Calculated properties

With hybrid DFT (HSE06), we obtain for the Ge_Al–Zn_Al complex in w-aluminum nitride (charge +1, spin 1/2, about C1 symmetry, nucleus: Al with 4 N at 1.87 to 1.90 Å, 1.9 Å from the atom with the most spin, the lower in isotropic coupling's size of 2 such) (remark: the isotropic part lacks core polarization) a principal ²⁷Al hyperfine coupling of smallest magnitude of -21.7 MHz, a ²⁷Al principal hyperfine constant A_ii (middle in magnitude) of -24.2 MHz and a largest-magnitude principal value of the ²⁷Al hyperfine tensor of -24.8 MHz.
Calculations on the Ga_Al–V_Al complex in sapphire (aluminum oxide) (charge -2, spin 1/2, about C1 symmetry, nucleus: Al with 6 O at 1.86 to 1.94 Å, 1.89 Å from the atom with the most spin) with hybrid DFT (HSE06) (remark: the isotropic part lacks core polarization) yield a principal ²⁷Al hyperfine coupling of smallest magnitude of -17.5 MHz, a ²⁷Al principal hyperfine constant A_ii (middle in magnitude) of -20.6 MHz and a largest-magnitude principal value of the ²⁷Al hyperfine tensor of -20.9 MHz.